Computed values

[r2SCAN+rVV10 with HSE06 band edges] Ag(100)/YNiSb(100) interface (remark: this method failed a lab check: a barrier's change between two metals on one substrate): electron injection barrier = 0.237 eV, hole injection barrier = 0.164 eV
[r2SCAN+rVV10 with HSE06 band edges] BeTe(110) on top of NaCl(100), coincidence cell 2: VBO (BeTe − NaCl) = 2.14 eV, CBO (BeTe − NaCl) = -2.16 eV
[HSE06] Zn4SeS3 in I-42m: calculated energy band gap = 3.09 eV
[r2SCAN+rVV10] tetragonal MoO2(100)/SrTiO3(100) interface (remark: this method failed a lab check: work of separation): work of separation (WoS) = 1.07 J m⁻²
[r2SCAN+rVV10] Pm-3m LaSn3(100) on Pnma GeSe(100) (remark: this method failed a lab check: work of separation): work of separation (WoS) = 0.844 J m⁻²
[r2SCAN+rVV10 with HSE06 band edges] Mo2C(101)/InSiTe3(0001) interface (remark: this method failed a lab check: a barrier's change between two metals on one substrate): electron injection barrier = 0.0691 eV, hole injection barrier = 0.804 eV
[r2SCAN with HSE06 band edges] Ge(001) contacted by Er3Si5 (remark: 4f levels left out): electron injection barrier = 0.416 eV, hole injection barrier = 0.237 eV
[r2SCAN+rVV10] Y2SiO5(10-1)/YF3(010) interface: work of separation (WoS) = 0.954 J m⁻², shortest interfacial contact distance = 2.16 Å, dipole-induced potential shift at the interface = -0.000615 eV
[r2SCAN+rVV10 with HSE06 band edges] CsAuCl3(112) on top of Si(110): VBO (CsAuCl3 − Si) = -0.191 eV, CBO (CsAuCl3 − Si) = -0.468 eV
[r2SCAN+rVV10 with HSE06 band edges] BeTe(110) on top of Sb2AsS2(20-1): VBO (BeTe − Sb2AsS2) = -1.21 eV, CBO (BeTe − Sb2AsS2) = 0.564 eV
[r2SCAN+rVV10 with HSE06 band edges] Au(100)/monoclinic ZrO2(11-1) interface, coincidence cell 2 (remark: this method failed a lab check: a barrier's change between two metals on one substrate): electron injection barrier = 2.01 eV, hole injection barrier = 3.19 eV; vs measured: Au on ZrO2: Schottky barrier for electrons = 3.5 eV (ALD film on (100) Si, internal photoemission)
[r2SCAN+rVV10] Fm-3m HoS(100) on F-43m GaAs(100), fit 2: shortest interfacial contact distance = 2.91 Å, dipole-induced potential shift at the interface = -1.96 eV
[r2SCAN+rVV10 with HSE06 band edges] La4Ti3O12(0001) on top of WSe2(0001): VBO (La4Ti3O12 − WSe2) = -1.56 eV, CBO (La4Ti3O12 − WSe2) = 1.52 eV
[r2SCAN+rVV10] trigonal GeO2(10-10)/LaGaO3(110) interface: work of separation (WoS) = 2.74 J m⁻², shortest interfacial contact distance = 1.77 Å, dipole-induced potential shift at the interface = 3.80 eV
[r2SCAN+rVV10 with HSE06 band edges] Ag(001) on HfSiO4(100) (zircon structure): electron injection barrier = 2.58 eV
[r2SCAN+rVV10] P63/mmc YSF(10-10) on P-421m BaTe3(001): work of separation (WoS) = 0.399 J m⁻², shortest interfacial contact distance = 2.60 Å, dipole-induced potential shift at the interface = -0.193 eV
[r2SCAN+rVV10 with HSE06 band edges] MgAl2C2(10-11) on top of LaFeO3(100): VBO (MgAl2C2 − LaFeO3) = 2.29 eV, CBO (MgAl2C2 − LaFeO3) = 1.16 eV
[r2SCAN+rVV10] ScAs(100)/CoSi2(111) interface: work of separation (WoS) = 1.44 J m⁻², shortest interfacial contact distance = 2.41 Å, interfacial contact potential = -0.893 eV
[r2SCAN+rVV10 with HSE06 band edges] Si2N2O(010) on top of RbSmSe2(10-14) (remark: 4f levels left out): VBO (Si2N2O − RbSmSe2) = -0.936 eV, CBO (Si2N2O − RbSmSe2) = 3.20 eV
[r2SCAN with HSE06 band edges] Ir3Mo on amorphous HfSiO4 (remark: a learned potential made the glass; doubtful): hole injection barrier = 4.15 eV
[r2SCAN with hybrid band edges] a-Si0.9Ca0.1O1.9/4H-SiC (remark: a learned potential made the glass): VBO (4H-SiC − Si0.9Ca0.1O1.9) = 2.68 eV
[r2SCAN+rVV10 with HSE06 band edges] InSe(0001) [P63/mmc] on top of ZrS2(0001): VBO (InSe − ZrS2) = 1.03 eV, CBO (InSe − ZrS2) = 0.483 eV
[r2SCAN+rVV10 with HSE06 band edges] TeO2(100) on top of TiS2(0001): VBO (TeO2 − TiS2) = -0.421 eV, CBO (TeO2 − TiS2) = 3.09 eV
[r2SCAN+rVV10] ScGe2(010)/MgCN2(11-20) interface, coincidence cell 3 (remark: this method failed a lab check: work of separation): work of separation (WoS) = 0.782 J m⁻²
[r2SCAN+rVV10] Pm-3m RuAl(111) on P63/mmc Nb2GaC(0001): work of separation (WoS) = 5.25 J m⁻², shortest interfacial contact distance = 2.30 Å, interfacial contact potential = -0.401 eV
[HSE06+SOC] Ga0.125Al0.875As/GaSb0.125As0.875, strained to GaAs (001): CBO (GaSb0.125As0.875 − Ga0.125Al0.875As) = -0.183 eV, VBO (Ga0.125Al0.875As − GaSb0.125As0.875) = -0.725 eV, calculated Eg(Al0.875Ga0.125As) = 1.96 eV, calculated Eg(GaAs0.875Sb0.125) = 1.06 eV
[r2SCAN with HSE06 band edges] W on AlP(001) (remark: this method failed a lab check: a barrier's change between two contacts on one III–V crystal; this method failed a lab check: a barrier's change between two nitrides or other such compounds on Si or Ge): electron injection barrier = 0.575 eV, hole injection barrier = 1.68 eV
[r2SCAN+rVV10] SnSe(010) [Cmcm]/NaNO3(11-20) interface: work of separation (WoS) = 0.233 J m⁻², shortest interfacial contact distance = 2.98 Å, dipole-induced potential shift at the interface = 0.118 eV
[r2SCAN+rVV10 with HSE06 band edges] ZnGa2O4(100) on top of RbAu(100), coincidence cell 2: VBO (ZnGa2O4 − RbAu) = -3.82 eV, CBO (ZnGa2O4 − RbAu) = 0.423 eV
[r2SCAN+rVV10 with HSE06 band edges] bilayer with WSeTe on top of PtSe2: CBO (WSeTe − PtSe2) = 0.780 eV
[r2SCAN+rVV10 with HSE06 band edges] TaN(11-20) [P-6m2]/CuGaSe2(103) interface (remark: this method failed a lab check: a barrier's change between two metals on one substrate): electron injection barrier = 0.922 eV, hole injection barrier = 0.442 eV
[r2SCAN+rVV10] AlTi3C2 MAX phase: calculated energy band gap = 0.00 eV; vs measured: band gap = 0 eV (MAX phase, a metal, no gap)